DFT results

According to DFT-LDA, Sr2AuN (space group R-3m) has a calculated minimum direct band gap of 0.664 eV.

At the rev-vdW-DF2 level, the Cd-La-Y-Al compound CdLaYAl (space group F-43m, No. 216) shows a formation energy from the elements of -0.4 eV/atom.

According to HSE06 hybrid DFT, the cesium thallium oxide CsTlO2 (space group R-3m, No. 166) (-0.75% biaxial strain parallel to (0001)) has a calculated minimum direct band gap of 2.344 eV.

At the PET-OMat-S (machine-learned potential) level, the indium gallium yttrium nitride InGaY4N6 (space group Cm, No. 8) shows a formation energy from the elements of -1.1 eV/atom.

According to r2SCAN meta-GGA, the Ag-Sn compound Ag5Sn (space group P-62m, No. 189) ((0001) biaxial strain, ε_∥ = +2%, ε_⊥ = 0) (remark: doubtful) has a strain energy E_s of 9.126 meV/atom.

At the DFT (PBEsol) level, CoPt3 (space group Pm-3m) (-1.5% biaxial strain in the (001) plane) shows a calculated VBM–CBM gap of 0.0 eV.

At the DFT-LDA level, the sodium rubidium thallium fluoride NaRb2TlF6 (space group R-3, No. 148) (-2.25% biaxial strain parallel to (0001)) shows an average volume per atom of 16 A^3/atom.

According to B1WC, the cadmium tin oxide Cd2SnO4 (space group Pbam, No. 55) (+2.4% shear, axes [001] and [010]) has a calculated minimum direct band gap of 1.880 eV.

According to HSE06 hybrid DFT, the Mn-Os-Sn compound Mn2OsSn (space group F-43m, No. 216) (in the Mn2FeSn lattice) has a total magnetic moment per atom of 2.0 μB per atom.

According to r2SCAN meta-GGA, the Ni-Pd compound Ni3Pd (space group I4/mmm, No. 139) has an average volume per atom of 12 A^3/atom.

According to r²SCAN-L, the W-Cu-Ga compound W4CuGa (space group I422, No. 97) has a formation energy from the elements of 0.3 eV/atom.

According to HSE06 hybrid DFT, the aluminum sulfide Al2S3 (space group Pbcn, No. 60) (in the Ga2S3 lattice) has a calculated minimum direct band gap of 3.682 eV. Experimentally, unstrained Al2S3 (P61) has a band gap of 4.1 eV.

According to r2SCAN meta-GGA, Ge4RuP4 (space group P1) (-1.5% biaxial strain in the (001) plane) has an average volume per atom of 18 A^3/atom.

At the DFT (PBEsol) level, the gallium aluminum arsenide Ga3AlAs4 (space group Pm, No. 6) shows an average volume per atom of 23 A^3/atom.

According to rev-vdW-DF2, Br3 Cl1 Ge1 Na2 (space group Immm, No. 71) has a formation energy from the elements of -1.3 eV/atom.

According to SCAN+rVV10, IrO2 (space group P42/mnm) has a formation energy from the elements of -1.0 eV/atom. Measurements on it find a formation enthalpy of -242 kJ/mol, or -0.837 eV/atom.

According to DFT-LDA, the rhodium gallium boride Rh2GaB2 (space group I4/mmm, No. 139) has an average volume per atom of 11 A^3/atom.

At the HSE06 hybrid DFT level, SiGe (space group R3) shows a density of states within about 0.2 eV of the Fermi energy of 0.020 states/eV per atom.

At the DFT-LDA level, C3 Si4 Sn3 (space group R3m, No. 160) (+2% biaxial strain parallel to (0001)) (remark: doubtful) shows a density of states within about 0.2 eV of the Fermi energy of 0.184 states/eV per atom.

At the r2SCAN meta-GGA level, Ag2 Cd1 Ge1 Se2 Te2 (space group C2, No. 5) (remark: doubtful: the gap is so narrow that the bands may be inverted) shows a harmonic mean of the directional hole effective masses of 0.601 mₑ.

According to PET-OMat-S (machine-learned potential), the yttrium copper silicide Y2Cu3Si (space group R-3m, No. 166) has an average volume per atom of 17 A^3/atom.

At the r2SCAN meta-GGA level, the Al-Sc-In compound AlSc2In (space group P4/mmm, No. 123) shows a crystal density of 4.612 g/cc, a nearest-neighbor distance averaged over all atoms of 3.064 Å, an a-axis length of 4.449 Å, a cell length c of 4.215 Å and a mean distance d_avg of the 12 nearest atoms from the Al site of 3.092 Å.

According to r2SCAN meta-GGA, B1 Br2 Mg2 O3 Rb1 (space group R32, No. 155) has a crystal density of 2.693 g/cc, a nearest-neighbor distance averaged over all atoms of 1.983 Å, an a-axis length of 4.976 Å, a cell length c of 30.42 Å and a mean distance d_avg of the 3 nearest atoms from the Mg site of 1.953 Å.

At the PET-OMAD-S (machine-learned potential) level, Be1 Mg1 P4 Si2 (space group I-4, No. 82) shows a θ_D from elastic constants of 535.8 K.